Calculated properties

| Compound | Space group | Method | Remark | Electron band mass [m_e] |
|---|---|---|---|---|
| monoclinic CsRbPb2STe2 | Cm, No. 8 | GGA-PBEsol | - | 0.60 |
| Ca2CdH6 | Fm-3m | TM | - | 0.56 |
| tetragonal FrCdICl2 | P4/mmm, No. 123 | HSE06 hybrid DFT | - | 0.21 |
| Ga3AlN3P | R3m | r2SCAN meta-GGA | - | 0.19 |
| tetragonal NaBTiO4 | I-4, No. 82 | SCAN | - | 4.41 |
| tetragonal LiYS2 | I-42d, No. 122 | GGA-PBEsol | - | 0.79 |
| trigonal MgCd7SSe7 | P3m1, No. 156 | WC | - | 0.08 |
| monoclinic AgIn2Ga3S4Se4 | P2, No. 3 | r2SCAN+D3(BJ)-ATM | - | 0.19 |
| orthorhombic Ga2Al2P3Sb | Cmm2, No. 35 | vdW-DF3-opt2 | - | 0.16 |
| monoclinic Tl2PbBr2I2 | C2/m, No. 12 | r2SCAN meta-GGA | - | 0.49 |
| orthorhombic LiY2O3H | Immm, No. 71 | PBEsol+SOC | - | 0.50 |
| Cs2NaAsBr2Cl4 | I4/mmm | WC | - | 0.48 |
| monoclinic LaHTeSe | Pm, No. 6 | rVV10 | - | 1.21 |
| Na2Al2Se3S | P1 | MVS | - | 0.29 |
| monoclinic Rb2Zn2OSe2 | C2/m, No. 12 | r2SCAN meta-GGA | - | 0.24 |
| rhombohedral ordered Ba0.8Sr0.2Te | R-3m, No. 166 | optB88-vdW | - | 0.38 |
| rhombohedral ZrSn5N8 | R-3m, No. 166 | GGA-PBEsol | - | 0.12 |
| tetragonal Ca2LaNbO6 | I4/m, No. 87 | HSE06 hybrid DFT | - | 0.85 |
| cubic MgZrIrTl | F-43m, No. 216 | GGA-PBEsol | - | 1.07 |
| hexagonal LaHAt2 | P6_3/mmc, No. 194 | r2SCAN+D3(BJ) | doubtful | 1.01 |
| CsK2Br3 | P-3m1 | mBEEF | - | 0.43 |
| orthorhombic BeZnTe2 | Pmc2_1, No. 26 | HSE06 hybrid DFT | - | 0.31 |
| triclinic MgAs4O8 | P-1, No. 2 | r2SCAN meta-GGA | - | 0.93 |
| trigonal AlPSiS | P3m1, No. 156 | TASK | - | 0.55 |